First-principles data

We ran HSE06 hybrid DFT on the (100) surface of CdSnWO6 [P42nm] (7.3 Å film) and found that its theoretical minimum direct band gap is 3.919 eV.

When an Au substitutional on Mg (Au_Mg) in tetragonal Mg₂Pt₉Ag [#123] (1 in every 8 substituted) is calculated with rev-vdW-DF2, the DOS near EF (about ±0.4 eV) is 0.784 states/eV per atom.

We ran r2SCAN meta-GGA on Hf substituting for Ti in TiPtCu4 [F-43m] (1 in 4) and found that its substitutional energy is -0.7 eV.

We ran r2SCAN+D3(BJ)-ATM on monoclinic MgCd₇Se₄Te₄ [#8] (pair in the middle configuration) (remark: doubtful: it includes the strain energy of another functional's geometry) and found that its pair interaction energy E_int (negative values indicate attraction) is 0.106 eV.

We ran GGA-PBEsol on rhombohedral CsLiTlBi [#160] and found that its Debye temperature from elastic constants is 119.7 K.

When a neutral O interstitial in Na2GeO3 [Cm] (36-atom cell, from the pure elements) is calculated with r2SCAN meta-GGA, the energy of formation is 1.4 eV.

When Na4Ag2SbBi [Amm2] is calculated with BEEF-vdW, the enthalpy of formation is -0.3 eV per atom.

We ran HSE06 hybrid DFT on tetragonal Ti₅Ru₄Cu [#83] and found that its DOS near EF (about ±0.4 eV) is 0.427 states/eV per atom.

We ran r2SCAN meta-GGA on a monoclinic Ti₂Ru₅Al₃(110) slab [#10] (11.1 Å thin film) and found that its surface energy σ is 2.9 J/m².

We ran r2SCAN+SOC on a Si substitutional on W (Si_W) in cubic WAl₁₂ [#204] (1 in every 4 substituted) and found that its DOS near EF (about ±0.4 eV) is 0.309 states/eV per atom.

When monoclinic Y₂Ag₂SeSTe₂ [#8] is calculated with MACE-MPA-0 (machine-learned potential), the cell volume per atom is 27 Å³/atom.

We ran r2SCAN+rVV10 on a neutral Fe-site vacancy (V_Fe) in tetragonal MoFeIr₆ [#123] (supercell size: 32 atoms, reference: pure elements) (remark: not the ground state; doubtful: it includes the strain energy of another functional's geometry) and found that its energy of formation is 2.5 eV.

When Pt substituting for Al in α-Al2O3 [R-3c] (1 in 16) is calculated with GGA-PBEsol, the substitutional energy is 9.1 eV.

When a trigonal VMo₃Ga₂C₂(112̄0) slab [#156] (6.0 Å thin film) is calculated with HSE06 hybrid DFT (remark: doubtful: it includes the strain energy of another functional's geometry), the surface energy σ is 2.6 J/m².

When a tetragonal LaIrRhAs₂(100) slab [#129] (8.6 Å thin film) is calculated with r2SCAN meta-GGA, the vacuum work function is 4.0 eV.

When a tetragonal TiTaNbRu₃(110) slab [#99] (8.6 Å thin film) is calculated with HSE06 hybrid DFT (remark: doubtful: it includes the strain energy of another functional's geometry), the surface energy σ is 2.6 J/m².

We ran r2SCAN meta-GGA on a neutral Ga-site vacancy (V_Ga) (next to 4 N) in hexagonal Ga₃N₂As [#186] (supercell size: 48 atoms, reference: pure elements) (remark: doubtful) and found that its energy of formation is 1.8 eV.

When an As substitutional on Zn (As_Zn) in zinc aluminate spinel [#227] (1 in every 4 substituted) is calculated with GGA-PBEsol, the substitutional energy is 4.7 eV.

When a neutral B-site vacancy (V_B) in tetragonal LaCoBC [#129] (supercell of 32 atoms) is calculated with GGA-PBEsol, the DOS near EF (about ±0.4 eV) is 0.724 states/eV per atom, the total spin moment per cell is 0.000 μB and the maximum spin magnetic moment on a single atom is 0.000 μB.

When a monoclinic InGaSSe(100) slab [#10] (9.4 Å thin film) is calculated with GGA-PBEsol, the surface energy σ is 0.4 J/m².

We ran GGA-PBEsol on AgCu7 [P2/m] and found that its DOS near EF (about ±0.4 eV) is 0.295 states/eV per atom.

We ran GGA-PBEsol on orthorhombic MnNi₃Te₂Se₂ [#35] (remark: doubtful: the cells may be in different spin or electronic states, so their differences needn't come from the stated change) and found that its formation energy referenced to the P4̄3m phases of MnNi₃Se₄ and MnNi₃Te₄ is -6.653 meV atom⁻¹.

We ran r2SCAN meta-GGA on an In substitutional on Mn (In_Mn) in cubic perovskite thallium manganese chloride [#221] (1 in every 6 substituted) and found that its total spin moment per cell is 4 μB and its maximum spin magnetic moment on a single atom is 4.487 μB.

We ran r2SCAN+D3(BJ)-ATM on the (010) surface of Ga5P3As2 [Cm] (5.9 Å film) (remark: doubtful: it includes the strain energy of another functional's geometry) and found that its surface energy σ is 1.0 J/m².

We ran r2SCAN+rVV10 on a Pb substitutional on Al (Pb_Al) (11-fold site) in cubic Fe₅Al₈ [#217] (1 in every 16 substituted) and found that its DOS near EF (about ±0.4 eV) is 0.403 states/eV per atom, its spin polarization P close to the Fermi level is -23.69 %, its total spin moment per cell is 17.46 μB and its maximum spin magnetic moment on a single atom is 2.456 μB.

When a neutral B interstitial (Bᵢ) in cubic Yb₄Os₇Ge₆ [#229] (supercell of 34 atoms) is calculated with HISS, the DOS near EF (about ±0.4 eV) is 0.511 states/eV per atom.

When the (100) surface of In2AsSb [P4/nmm] (8.5 Å film) is calculated with r2SCAN meta-GGA (remark: doubtful: it includes the strain energy of another functional's geometry), the surface energy σ is 0.4 J/m².

When a Li substitutional on Mg (Li_Mg) in cubic MgPtAgGa [#216] (1 in every 8 substituted) is calculated with r2SCAN meta-GGA, the DOS near EF (about ±0.4 eV) is 0.301 states/eV per atom.

We ran SevenNet-l3i5 (machine-learned potential) on ZrNbMn2 [Fm-3m] (remark: without LO-TO splitting) and found that its top zone-centre optical mode is 191 1/cm.

When trigonal Ag₃In₄Sn [#156] is calculated with GGA-PBEsol (remark: doubtful), the DOS near EF (about ±0.4 eV) is 0.369 states/eV per atom.

We ran TASK on a tetragonal Mg₂AgGaS₄(100) slab [#121] (8.5 Å thin film) and found that its theoretical minimum direct band gap is 3.006 eV.

We ran GGA-PBEsol on Mo substituting for Cr in FrCrN2 [Fd-3m] (1 in 8) and found that its DOS near EF (about ±0.4 eV) is 0.418 states/eV per atom.